Computed values

We ran DFT (r2SCAN) on Nb2AlN in P63/mmc, #194 (under biaxial strain of +2.4% in the (10-10) plane) and found that its calculated band gap is 0.00 eV.